First-principles data

* HfSeTe, 2D sheet, under +2.4% of biaxial strain in its plane: GGA-PBE work function Φ 4.9 eV
* ordered Ta0.5Nb0.5Al3 (No. 12): GGA-PBE density of states within about 0.2 eV of the Fermi energy 0.144 states/eV per atom
* Pt3Ti3Ge2Si (No. 119): PET-OMat-S+D3(BJ) (machine-learned potential) softest optical mode frequency at q = 0 (negative if unstable) 87.05 cm⁻¹
* Zn5SeTe4 (R3m): Stillinger-Weber (force field) softest optical mode frequency at q = 0 (negative if unstable) 36.16 cm⁻¹
* fluorite-type CoSi2, (111) surface, 12.3 Å film: GGA-PBEsol E_surf 1.7 J m⁻²
* orthorhombic PtSi, (100) surface, 5.6 Å film: GGA-PBEsol work function Φ 5.1 eV [lab value: PtSi (Pnma): work function = 4.97 eV]
* ordered K0.5Na0.5SbO3 (No. 146), neutral K self-interstitial, 30-atom cell: PBE+D3(BJ) theoretical maximum gap around the Fermi energy 2.512 eV, theoretical occupied-unoccupied gap 0.000 eV
* PbSnGe2 (No. 160), (11-20) surface, 4.5 Å film: PBE+D3(BJ) (remark: doubtful: it includes the strain energy of another functional's geometry) E_surf 0.6 J m⁻²
* Hf3P2 (No. 62), W substitutional on Hf (site 1 of 3), 1 in 24: r²SCAN density of states within about 0.4 eV of the Fermi energy 0.423 states/eV per atom
* IrTaSi2 (No. 31): DFT-LDA density of states within about 0.2 eV of the Fermi energy 0.398 states/eV per atom
* TaLi2SbO6 (No. 148), (11-20) surface, 7.8 Å film: r²SCAN ionization energy 7.5 eV
* SnSi5C6 (No. 146): GFN1-xTB (tight binding) theoretical maximum gap around the Fermi energy 2.819 eV, theoretical occupied-unoccupied gap 2.819 eV
* WTaS2Se2 (No. 187): PBE+D3(BJ) K0 59 GPa
* PtAg (No. 123): GGA-PBE ρλ along the c-axis 16.69 10⁻¹⁶ Ω m²
* Ge2C3 (No. 160), 2D sheet, 2 layers: rev-vdW-DF2 mean NN distance 1.806 Å, distance between the outermost atomic planes 27.69 Å, mean interlayer d-spacing 15.56 Å
* ZrAgZnC2 (I-4m2), (100) surface, 8.1 Å film: GGA-PBE work function Φ 4.1 eV
* AgCl, (001)-oriented slab, about 11 Å thick, with Li for the outermost Ag: revPBE ionization energy 5.4 eV
* ordered TiGe0.5Si1.5 (No. 5), (100) surface, 4.2 Å film: vdW-DF-C09 work function Φ 4.2 eV
* FeB-type TiSi (Pnma), (010) surface, 3.6 Å film: GGA-PBE work function Φ 4.3 eV
* TiGeSb (No. 129), (100) surface, 9.2 Å film: SevenNet-0 (machine-learned potential) E_surf 1.0 J m⁻²
* InScY2F12 (No. 121): GGA-PBEsol ρ_calc 3.136 g cm⁻³, mean NN distance 2.069 Å, unit cell dimension a 5.971 Å, lattice parameter c 16.80 Å, average nearest-neighbor distance around Sc (CN = 6) 2.047 Å, average nearest-neighbor distance around In (CN = 6) 2.116 Å
* α-B2O3 (P3121), neutral O vacancy (site 2 of 2), 45-atom cell: HSE06@PBE theoretical maximum gap around the Fermi energy 6.944 eV, theoretical occupied-unoccupied gap 6.944 eV [lab value: undoped B2O3 (α, hexagonal, P3121): band gap = 9.0 eV]
* InGa3P3As (P3m1), neutral As-on-Ga antisite (next to 3 As and 1 P), 32-atom cell: GGA-PBEsol average outward breathing displacement of the defect's nearest neighbours 0.096 Å, maximum atomic displacement in the host lattice 0.142 Å
* AuAgMg2 (No. 123): r²SCAN density of states within about 0.4 eV of the Fermi energy 0.274 states/eV per atom
* ordered W0.5Mo0.5Te2 (No. 31): PBE+D3(BJ) cell volume per atom 24 Å³ per atom
* Mo5Ti2 (No. 69), Ta substitutional on Mo (next to 6 Mo and 2 Ti), 10% Ta: GGA-PBEsol density of states within about 0.4 eV of the Fermi energy 0.898 states/eV per atom
* ordered SnS1.75Se0.25 (No. 156), As substitutional on S (site 3 of 7), 1 in 21: DFT-LDA M_tot per cell 1 μB, maximum atom-resolved spin moment 0.485 μB
* SiO2, (100) film, about 8 Å thick, with S for the outermost O: HSEsol theoretical Eg^dir 2.504 eV
* SbSeI (Pnma), As substituting for Se, 1 in 8: DFT-LDA theoretical maximum gap around the Fermi energy 0.963 eV, theoretical occupied-unoccupied gap 0.000 eV [lab value: undoped SbSeI (Pnma): band gap = 1.7 eV (single crystal, indirect)]
* InSc5N6 (No. 65), (010) surface, 20.5 Å film: GGA-PBE theoretical bandgap energy 0.4 eV
* NiCu, (001) film, about 8 Å thick ({311} on the underlying cubic axes), with Mn for the outermost Cu: DFT-LDA density of states within about 0.2 eV of the Fermi energy 1.129 states/eV per atom, spin polarisation near the Fermi level 0.53 %, maximum atom-resolved spin moment 3.071 μB
* ordered NiGe0.5Si0.5 (No. 31), (100) surface, 5.1 Å film: GGA-PBEsol work function Φ 4.6 eV